DFT results

Q: What does DFT (PBEsol) give for Ti2TaSn (#225)?
A: The Debye temperature from elastic constants is 290.0 K.

Q: What does DFT (PBEsol) give for Ga2Al2PN3 (#156)?
A: The Debye temperature from elastic constants is 570.7 K.

Q: What does HSE06 hybrid DFT give for TiZn2Sn (#123)?
A: The Debye temperature from elastic constants is 375.6 K.

Task: estimate the MACE-MPA-0 (machine-learned potential) result for ZnIn2S2Te2 (#1).
Answer: Debye temperature from elastic constants 194.1 K

Task: estimate the PET-OMat-S (machine-learned potential) result for ordered LaAlSe1.5S0.5 (#6).
Answer: Debye temperature from elastic constants 294.0 K

Task: estimate the DFT (PBEsol) result for BaB2ZrS3O3 (#1).
Answer: Debye temperature from elastic constants 346.0 K

Task: estimate the DFT (PBEsol) result for TaTiHf4Si4 (P4/m).
Answer: Debye temperature from elastic constants 422.6 K

Q: What does DFT (PBEsol) give for TiMo2B4 (#71)?
A: The Debye temperature from elastic constants is 878.1 K.